Computed values

GGA-PBEsol gives ZnPt₅Co₄ (P4/mmm) a density of electronic states g(E) within roughly 0.2 eV on either side of the Fermi level of 1.002 states/eV per atom, a spin polarisation of the electronic states near the Fermi level of -60.35 %, a highest spin moment of any atom of 1.851 μ_B, an orbital magnetic moment μL of the most magnetic species of 0.087 μ_B, a polycrystalline shear modulus in the Voigt-Reuss-Hill approximation of 111.3 GPa and an aggregate Young's modulus Y (VRH) of 289.2 GPa.
AM05 predicts that β′-ZnAg has a density of electronic states g(E) within roughly 0.2 eV on either side of the Fermi level of 0.242 states/eV per atom and a mean Fermi speed of 14.66 10⁵ m/s.
GGA-PBEsol gives In₄Ti₅ (I4/mmm) (shear strain of +4.5% between the [100] and [001] directions) a density of electronic states g(E) within roughly 0.2 eV on either side of the Fermi level of 0.852 states/eV per atom, an E_strain of 8.546 meV/atom and a shear stress σs of 3.227 GPa.
HSE gives yttrium disilicide (P6/mmm) (shear strain of +3.38% between the [11̄00] and [112̄0] directions) a density of electronic states g(E) within roughly 0.2 eV on either side of the Fermi level of 0.494 states/eV per atom and a mean Fermi speed of 7.618 10⁵ m/s.
GGA-PBEsol predicts that Zn₂Hg₂S₃Te (P4mm) has a density of electronic states g(E) within roughly 0.2 eV on either side of the Fermi level of 0.162 states/eV per atom.
r²SCAN predicts that Al₅CuIrNb (P3m1) has a density of electronic states g(E) within roughly 0.2 eV on either side of the Fermi level of 0.442 states/eV per atom.
HISS gives GaHgLa (P6₃/mmc) a density of electronic states g(E) within roughly 0.2 eV on either side of the Fermi level of 0.460 states/eV per atom.
GGA-PBEsol gives ZrTiVN3 (P3m1) (-1.5% biaxial strain in the (11-20) plane) a density of electronic states g(E) within roughly 0.2 eV on either side of the Fermi level of 0.503 states/eV per atom, an E_strain of 8.135 meV/atom and an average of the two in-plane principal stresses (tension taken as positive) of -8.791 GPa.
SOGGA11 predicts that Nb7Si (I4/mmm) has a density of electronic states g(E) within roughly 0.2 eV on either side of the Fermi level of 1.088 states/eV per atom.
TASK predicts that NaCl-type gallium telluride has a density of electronic states g(E) within roughly 0.2 eV on either side of the Fermi level of 0.349 states/eV per atom and a mean Fermi speed of 12.59 10⁵ m/s.
r²SCAN predicts that Ni₂Fe₇ (P3̄m1) (+2.4% (0001) biaxial strain) has a density of electronic states g(E) within roughly 0.2 eV on either side of the Fermi level of 0.588 states/eV per atom, a spin polarisation of the electronic states near the Fermi level of -53.85 %, a highest spin moment of any atom of 3.063 μ_B, an orbital magnetic moment μL of the most magnetic species of 0.049 μ_B, an E_strain of 15.41 meV/atom and an average of the two in-plane principal stresses (tension taken as positive) of 8.620 GPa.
GGA-PBEsol predicts that ZrAgGe (P4/nmm) (on the lattice of ZrCuGe) has a density of electronic states g(E) within roughly 0.2 eV on either side of the Fermi level of 0.377 states/eV per atom.